With r2SCAN, we obtain for a neutral N vacancy in ScHf5N3 (C2/m) (N-rich) an energy of formation of 4.15 eV.
With r²SCAN+rVV10, we obtain for V_La⁰ in La3Te4 (#220) (La-rich conditions) an energy of formation of 1.74 eV.
With r²SCAN+rVV10, we obtain for V_Te⁰ in Sn2As2Te5 (#164) (Te-rich conditions) an energy of formation of 1.24 eV.
Calculations on V_O⁰ in Ga4Al2O9 (#165) (O-rich conditions) with HSE06 yield an energy of formation of 5.34 eV.
With r²SCAN+rVV10, we obtain for a neutral Se vacancy in SnGeSe2 (Pmc21) (Se-rich) an energy of formation of 2.26 eV.
With r2SCAN, we obtain for a neutral C vacancy in Zr4AlC3 (P63/mmc) (C-rich) an energy of formation of 2.25 eV.
With r2SCAN, we obtain for a neutral Mg vacancy in Mg5Au4Ge (P4/mmm) (Mg-rich) an energy of formation of 1.02 eV.
Calculations on V_Fe⁰ in Fe2Pd5 (#15) (Fe-rich conditions) with r2SCAN yield an energy of formation of 1.40 eV.
Calculations on V_Pd⁰ in Gd3Pd2Tl3 (#189) (Pd-rich conditions) with r2SCAN yield an energy of formation of 1.74 eV.
With r²SCAN+U, we obtain for V_Ni⁰ in BiNiO(AsO4) (#14) (Ni-rich conditions) an energy of formation of 5.27 eV.
Calculations on V_I⁰ in AuHg4I2 (#139) (I-rich conditions) with r²SCAN+rVV10 yield an energy of formation of 1.52 eV.
With r2SCAN, we obtain for V_Cu⁰ in Cu2CdSiS4 (#31) (Cu-rich conditions) an energy of formation of 0.53 eV.
Calculations on V_Mo⁰ in Mo3Al8 (#12) (Mo-rich conditions) with r2SCAN yield an energy of formation of 2.27 eV.
With r²SCAN+rVV10, we obtain for a neutral As vacancy in SiAs4Se8 (F-43m) (As-rich) an energy of formation of 1.58 eV.
With r2SCAN, we obtain for V_O⁰ in glaserite-type Rb3NaRu2O8 (O-rich conditions) an energy of formation of 2.12 eV.
Calculations on V_Cd⁰ in MgHg2CdSe4 (#121) (Cd-rich conditions) with r²SCAN+rVV10 yield an energy of formation of 3.18 eV.